CoPt7Si8 (Pm, monoclinic) by PBE -> average Co-site bond length (10 nearest neighbors) 2.595 Å
Co3Ge4Pd (Pm, monoclinic) by PBE -> average Co-site bond length (10 nearest neighbors) 2.610 Å
CoPtGeSi (Pm) by PBE -> average Co-site bond length (10 nearest neighbors) 2.630 Å
CoGe2Pt3Si2 (Pm, monoclinic) by PBE -> average Co-site bond length (10 nearest neighbors) 2.618 Å
CoIrNi6Si8 (Pm, monoclinic) by PBEsol -> average Co-site bond length (10 nearest neighbors) 2.453 Å
Al8CoCu3 (C2, monoclinic) by PBEsol -> average Co-site bond length (10 nearest neighbors) 2.475 Å